Calculated properties

compound & symmetry & system & functional & remark & result \\
\hline
S3 Tm2 & #167 & - & HSE06 & - & electronic permittivity 5.37; refractive index 2.32; birefringence 0.011; reflectance below the gap 0.158; electronic polarisability 17.1 Å³ per formula unit \\
Nb3B2 & P4/mbm & holes & r2SCAN+SOC & The undoped crystal's own electrons and holes change the coefficient by 10 μV/K or more up to 10²¹ per cm³ at 300 K, up to 10²¹ at 600 K and up to 10²¹ at 900 K, and the second set's often at heavier doping and lower temperature too. Those values hang on the overlap, and on giving electrons and holes the same relaxation time. r2SCAN can close a real gap & Seebeck coefficient at 300 K (doping 1e+18 per cm³) 5 μV/K; Seebeck coefficient at 300 K (doping 1e+19 per cm³) 5 μV/K; Seebeck coefficient at 300 K (doping 1e+20 per cm³) 5 μV/K; Seebeck coefficient at 300 K (doping 1e+21 per cm³) 4 μV/K \\